Computed values

Formula  Case  Theory  Remark  Initial-state Ga 1s binding-energy shift (relative to its element's mean in the defect-free film) [eV]  Initial-state Ga 1s binding-energy shift (relative to the same atom without the defect) [eV]
glassy InGaZnO4  Ga atom (bonded to 4 O; 3.93 Å from the defect) at an O vacancy holding one H (charge -1; as H on metal; the missing O was bonded to 2 Ga and 2 Zn; nearest metals Zn at 2.0 Å, Ga at 2.0 Å, Zn at 2.0 Å, Ga at 2.4 Å and Zn at 3.3 Å)  r2SCAN  not checked against measurements; a learned potential made the glass; metals trap two of the electrons, and in HSE06 such forms are almost never as stable as charge +1; without the cell's charged background, about 0.2 eV higher per unit of positive charge; with the core hole its sign may differ  -0.11  -0.06